PBEsol gives tetragonal Ga<sub>3</sub>NAs<sub>2</sub> [I-4m2] (+1.5% biaxial strain in the (001) plane) a V/N of 18.6 Å³/atom.
PBEsol predicts that hexagonal intermetallic TiNbAl [P6<sub>3</sub>/mmc] (+1.2% shear strain between [11-20] and [1-100]) has an average DOS within approximately ±0.2 eV of the Fermi level of 0.464 states/eV per atom, an energy relative to the unstrained structure of 0.574 meV/atom and a shear stress of 0.943 GPa.
HSE06 gives orthorhombic ordered BaS<sub>0.25</sub>Se<sub>0.75</sub> [Pmmm] a theoretical minimum direct energy gap of 2.872 eV.
rev-vdW-DF2 predicts that tetragonal barium iridium arsenide (BaIr<sub>2</sub>As<sub>2</sub>) [I4/mmm] (remark: without LO-TO splitting) has an ω<sub>max</sub>(Γ) of 253 cm-1.
SevenNet-l3i5+D3(BJ) (machine-learned potential) gives Rh4SbAs3Se4 [R3] a V/N of 18.1 Å³/atom.
PBEsol predicts that trigonal intermetallic Sc<sub>2</sub>Au<sub>3</sub>Zn [P-3m1] has a V/N of 17.7 Å³/atom.
HSE06 predicts that tetragonal intermetallic TaCoIr<sub>2</sub> [I-4m2] has an enthalpy of formation of -0.31 eV/atom.
SevenNet-l3i5 (machine-learned potential) gives cubic zinc tin oxide (Zn<sub>6</sub>SnO<sub>8</sub>) [Fm-3m] an enthalpy of formation of -1.33 eV/atom.
r2SCAN gives pyrite-type SiN<sub>2</sub> (-1.2% biaxial strain in the (001) plane) a low-frequency dielectric constant of 10.4.
r2SCAN predicts that orthorhombic ordered Al<sub>0.8</sub>Ga<sub>0.2</sub>As [Imm2] (remark: doubtful) has a CBM effective mass of 0.32 m₀.
HISS gives tetragonal intermetallic CoPt<sub>4</sub>Ni [P4/mmm] a theoretical energy gap of 0.00 eV.
HSE06 gives rhombohedral NbLi<sub>3</sub>S<sub>3</sub>Te [R3m] (+1% biaxial strain in the (0001) plane) a theoretical energy gap of 3.11 eV.
B3PW91 predicts that cubic ordered VCoSi<sub>0.75</sub>Ge<sub>0.25</sub> [P-43m] has a theoretical energy gap of 1.87 eV.
mBEEF gives tetragonal intermetallic PdIn<sub>2</sub> [P4/nmm] (remark: doubtful: it includes the strain energy of another functional's geometry) an enthalpy of formation of -0.32 eV/atom.
PBEsol gives cubic intermetallic Ni<sub>7</sub>Ag [Fm-3m] (on the lattice of Pd7Ag) (remark: without LO-TO splitting) an ω<sub>max</sub>(Γ) of 161 cm-1.
PBEsol predicts that Zr2NiSi2 [P4/mbm] has an enthalpy of formation of -0.89 eV/atom.
M11 gives cubic IrPTe [P2<sub>1</sub>3] a theoretical minimum direct energy gap of 6.764 eV.
PBEsol gives SrMg2AsP [P3m1] (1 + 1 superlattice) an incompressibility of 54 GPa.
GFN1-xTB (tight binding) gives orthorhombic Al<sub>4</sub>NAs<sub>3</sub> [Amm2] (remark: doubtful: it relaxed to a cell whose proportions differ from the given one's by over 8%) a softest optical mode frequency at q = 0 (negative if unstable) of 13.52 cm-1.
PBEsol gives cubic intermetallic Ni<sub>7</sub>Cu [Fm-3m] a spin polarisation in the vicinity of the Fermi level of -73.12 % and a highest spin moment of any atom of 0.614 Bohr magnetons.
LDA predicts that tetragonal hafnium gallium arsenide (HfGaAs) [P4/nmm] has an average DOS within approximately ±0.2 eV of the Fermi level of 0.544 states/eV per atom.
HSE06+D3(BJ) predicts that rhombohedral ordered In<sub>0.75</sub>Ga<sub>0.25</sub>Se<sub>0.75</sub>S<sub>0.25</sub> [R3m] (at 3 GPa) has a theoretical energy gap of 1.37 eV.
SevenNet-l3i5 (machine-learned potential) predicts that tetragonal W<sub>2</sub>YSi<sub>2</sub>C [P4/mmm] has a softest optical mode frequency at q = 0 (negative if unstable) of 91.31 cm-1.
mBJ gives orthorhombic sodium carbide (NaC) [Immm] a theoretical energy gap of 5.39 eV.